Calculated properties

crystal, space group, system, theory, remark, result
ordered NbAs0.25P0.75, No. 8, "Si-for-As substitution (site 2 of 2), 1 in 4", PBEsol, -, N(E) within ~0.4 eV of EF 0.371 states/eV per atom
L10 NiFe, -, "Cr-for-Fe substitution, 1 in 16", r2SCAN, doubtful, N(E) within ~0.4 eV of EF 0.613 states/eV per atom; spin polarisation in the vicinity of the Fermi level -51.79 %; net spin magnetisation per cell 49.76 μB; maximum site-projected spin moment 2.971 μB
Pd15SiAl16, No. 225, -, vdW-DF3-opt1, -, N(E) within ~0.4 eV of EF 0.299 states/eV per atom
Y2NiGe3 (yttrium nickel germanide), No. 191, "Pt-for-Ni substitution, 1 in 4", HSE06, -, N(E) within ~0.4 eV of EF 0.290 states/eV per atom
Nb3Mo3Si2, R32, -, r2SCAN, -, N(E) within ~0.4 eV of EF 0.414 states/eV per atom
Fe5Co2Pd2Ni, P4/mmm, "Mn substituting for Fe (next to 4 Co, 4 Fe and 4 Pd), 20% Mn", r2SCAN+SOC, -, N(E) within ~0.4 eV of EF 0.598 states/eV per atom; net spin magnetisation per cell 20.7 μB; maximum site-projected spin moment 3.728 μB; largest orbital moment magnitude on any atom 0.063 μB
Co-Ni-Ag compound Co2NiAg, No. 139, "Au-for-Co substitution, 1 in 18", r2SCAN, -, N(E) within ~0.4 eV of EF 0.883 states/eV per atom; spin polarisation in the vicinity of the Fermi level -69.93 %; net spin magnetisation per cell 38.1 μB; maximum site-projected spin moment 2.045 μB
ordered Ta0.2Nb1.8C, No. 156, "Si-for-C substitution (site 5 of 5), 20% Si", PBEsol, -, N(E) within ~0.4 eV of EF 0.569 states/eV per atom
Ba6ZnIn3Ge4 (barium zinc indium germanide), No. 5, -, SOGGA, -, N(E) within ~0.4 eV of EF 0.581 states/eV per atom
Au-Ag-Cu-Sn compound Au4AgCu2Sn5, No. 156, "Zn-for-Au substitution (site 2 of 4), 1 in 12", HISS, -, N(E) within ~0.4 eV of EF 0.311 states/eV per atom
Ta2NbWS8, Pmm2, "neutral Ta vacancy (site 2 of 2), 24-atom cell", LDA, -, N(E) within ~0.4 eV of EF 0.509 states/eV per atom
NbWGeSi3, No. 99, "neutral Ge vacancy, 24-atom cell", r2SCAN, -, N(E) within ~0.4 eV of EF 0.406 states/eV per atom
NbW3S6Te2, No. 8, "neutral S vacancy (site 3 of 6), 24-atom cell", rVV10, "doubtful: the average over energy may be far from the value at the Fermi level itself, and can even change the other way", N(E) within ~0.4 eV of EF 0.198 states/eV per atom
HfZr3In4N8 (hafnium zirconium indium nitride), No. 107, -, r2SCAN, -, "N(E) within ~0.4 eV of EF 0.169 states/eV per atom; energy of mixing ΔE_mix (reference states: HfInN2 and ZrInN2, both in space group P4/nmm) -0.715 meV atom⁻¹"
silver(I) arsenate (Ag3AsO4), No. 218, "Ti-for-As substitution, 1 in 4", r2SCAN+SOC, -, N(E) within ~0.4 eV of EF 0.392 states/eV per atom
aluminum diboride (AlB2), No. 191, -, HSE06, -, N(E) within ~0.4 eV of EF 0.108 states/eV per atom
AgSn2GeAs4, No. 121, -, mBEEF, -, N(E) within ~0.4 eV of EF 0.310 states/eV per atom
Hf5ZrN6 (hafnium zirconium nitride), No. 155, "neutral Zr vacancy, 48-atom cell", r2SCAN, -, N(E) within ~0.4 eV of EF 0.237 states/eV per atom
ScHfPtPd, F-43m, -, PBEsol, -, N(E) within ~0.4 eV of EF 0.838 states/eV per atom
Hf2VN3 (hafnium vanadium nitride), No. 164, "W-for-vanadium substitution, 1 in 4", optB88-vdW, doubtful, N(E) within ~0.4 eV of EF 0.524 states/eV per atom
Zr-Nb compound Zr2Nb, No. 129, "neutral Nb vacancy, 24-atom cell", r2SCAN+SOC, -, N(E) within ~0.4 eV of EF 1.333 states/eV per atom
Cu-Sn compound Cu3Sn, No. 194, "Sb-for-Cu substitution, 1 in 18", r2SCAN, -, N(E) within ~0.4 eV of EF 0.271 states/eV per atom
La3Ir8In, R3m, -, r2SCAN+SOC, -, N(E) within ~0.4 eV of EF 0.886 states/eV per atom
TaWS3Se, No. 8, -, vdW-DF3-opt1, -, N(E) within ~0.4 eV of EF 0.502 states/eV per atom; arithmetic mean of the Voigt and Reuss shear moduli 36.94 GPa; Young's modulus (Voigt–Reuss–Hill average) 90.74 GPa; VRH Poisson's ratio 0.228